- TiPtGe (space group P4/nmm): SCAN density of states within about 0.2 eV of the Fermi level 0.285 states/eV per atom
- RhPdNi2Sn2 (space group P4mm): r2SCAN density of states within about 0.2 eV of the Fermi level 0.452 states/eV per atom
- Zr$_{5}$Mn$_{4}$Ru (space group P4/mmm), fixed Nb$_{5}$Mn$_{4}$Ru cell: LDA (remark: doubtful) density of states within about 0.2 eV of the Fermi level 0.988 states/eV per atom
- TiCu$_{2}$ (space group Cmcm), -0.75% uniaxial deformation along [001]: r2SCAN density of states within about 0.2 eV of the Fermi level 0.504 states/eV per atom, energy relative to the unstrained cell 0.456 meV/atom, uniaxial stress, positive in tension -1.626 GPa
- BaCu2Ge (space group P63/mmc): PBEsol density of states within about 0.2 eV of the Fermi level 0.408 states/eV per atom
- MnReB$_{8}$ (space group P2/m), fixed MnFeB$_{8}$ cell: HSE06 density of states within about 0.2 eV of the Fermi level 0.121 states/eV per atom, spin polarisation near the Fermi level -13.22 %, largest spin moment on one atom 0.699 μB
- Ti3Sn2N5 (space group C2/m), -2% biaxial strain in the (010) plane: PBEsol density of states within about 0.2 eV of the Fermi level 0.440 states/eV per atom, energy relative to the unstrained cell 8.840 meV/atom, mean in-plane stress, positive in tension -6.100 GPa
- I (space group I4/mmm): r²SCAN+rVV10 density of states within about 0.2 eV of the Fermi level 0.449 states/eV per atom